corundum (aluminum oxide), (F_O + Cl_O) complex, charge +1, spin 1/2, about C1 symmetry, nucleus: Cl with 4 Al at 2.17 to 2.30 Å, part of the defect, 3.86 Å from the atom with the most spin; PBEsol on HSE06 geometries (remark: this charge is never the stable one); quadrupole coupling eQVzz/h of ³⁵Cl: 15.4 MHz; net spin on the atom (in its Voronoi cell): 0.026 electrons
alpha-cristobalite SiO2 (101) surface bearing 4.9 F per square nanometre, ligand transfer F* + GaCl3 → Cl* + GaFCl2, which hands Cl to a top Si atom (originally bonded to 3 O and 1 F), 1.63 nm² cell; HSE06-D3(BJ)//r2SCAN+rVV10 (remark: r2SCAN+rVV10 missed its lab check on barriers; a higher saddle may lie on the way); activation barrier (from the adsorbed state): 1.26 eV; transition-state energy (relative to the separated reactants): 0.72 eV; reverse barrier (from the adsorbed products): 0.50 eV; overall barrier (largest rise from any state to a later one, desorption included): 1.38 eV